Simulation summary

Task: estimate the r²SCAN+D3(BJ) result for orthorhombic InSbS$_{3}$ (space group Cmc2$_{1}$, no. 36).
Answer: theoretical density 4.661 g/cm^3, mean nearest-neighbor separation 2.583 Å, unit cell dimension a 3.782 Å, b-axis lattice constant 19.02 Å, lattice parameter c 6.590 Å and mean bond length between the Sb site and its 3 nearest neighbours 2.564 Å

Q: What does r²SCAN give for monoclinic WNi$_{3}$Pd (space group Cm, no. 8)?
A: The theoretical density is 12.61 g/cm^3, the mean nearest-neighbor separation is 2.525 Å, the unit cell dimension a is 8.142 Å, the b-axis lattice constant is 3.587 Å, the lattice parameter c is 5.817 Å and the interaxial angle β in the conventional cell is 133.7 °.